Computed values

When the La-Ni-Zn compound LaNi<sub>4</sub>Zn in #187 is calculated with r²SCAN, the shortest Ni–Ni bond length is 2.43 Å, the closest Ni–Zn contact distance is 2.46 Å and the closest La–Ni contact distance is 2.93 Å.
We ran r²SCAN on the Ta-Mn-Co compound Ta<sub>2</sub>MnCo<sub>9</sub> in #123 and found that its plasma energy is 3.21 eV, its root-mean-square Fermi velocity is 2.52 ×10⁵ m/s, its figure of merit ρ<sub>0λ</sub> is 15.3 ×10⁻¹⁶ Ω m², its lowest free-carrier plasma energy is 2.72 eV, its largest principal plasma frequency is 3.42 eV and its resistivity–mean free path product along the best axis is 13.1 ×10⁻¹⁶ Ω m².